[PBEsol] ScSeS [P-1]: bulk modulus B0 = 60 GPa
[CAM-B3LYP] ordered PbSnSe1.5Te0.5 [Pmmm], neutral Te vacancy, 32-atom cell: calculated energy separation between the highest filled and lowest empty states = 0.000 eV
[SCAN+rVV10] Ag3 C6 Co1 N6 [P-31m], neutral Ag vacancy, 32-atom cell: calculated max. energy gap near EF = 3.512 eV, calculated energy separation between the highest filled and lowest empty states = 0.000 eV
[PBEsol] ordered Mg0.375Cd0.25Zn0.375O [P3m1], neutral Zn vacancy (site 2 of 3), 48-atom cell, from the pure elements: ΔEf = 5.5 eV
[HSE12s] Co2 Cu1 Ni1 [I-4m2]: net magnetization = 1.2 μ_B/atom
[MS-PBEl] sodium niobate [R3c]: calculated max. energy gap near EF = 3.007 eV, calculated energy separation between the highest filled and lowest empty states = 3.007 eV; vs measured: NaNbO3 (Pbcm): band gap 3.4 eV (photoconductivity)
[PET-OMat-S (machine-learned potential)] Fe1 Ir6 Ru1 [P4/mmm], substitutional Os on the Ru site, 1 in 4: energy of substitution = 0.1 eV
[r2SCAN+D3(BJ)] ordered SnS1.25Te0.75 [P3m1], neutral S vacancy (site 3 of 5), 36-atom cell: mean radial displacement of the defect's first coordination shell (positive outward) = 0.188 Å, maximum atomic displacement in the host lattice = 0.197 Å